First-principles data

formula & case & method & remark & Arrhenius E_a of the reaction from the adsorbed state at 250 °C [eV] & log10 of the surface reaction rate constant relative to the adsorbed state, k in s⁻¹, T = 250 °C & log10(k_−1/s⁻¹) for the reverse step at 250 °C & log10 of the reaction probability at 250 °C \\
\hline
hydroxylated monoclinic ZrO2(-111), with 4.5 bridging OH per nm² & reaction O-H* + Ru(EtCp)2 → O-Ru(EtCp)* + EtCpH (Ru(EtCp)2 = bis(ethylcyclopentadienyl)ruthenium) at a full inhibitor layer of aniline (bound by aniline + OH* → C6H6N* + H2O; 2.3 per nm²), less one molecule per cell,, 1.33 nm² cell, gas at 10 Pa & transition-state theory on optB88-vdW//r²SCAN+rVV10 & not checked against measurements; an unconfirmed saddle; with estimated vibrations & 2.22 & -8.9 & 8.0 & -14.2 \\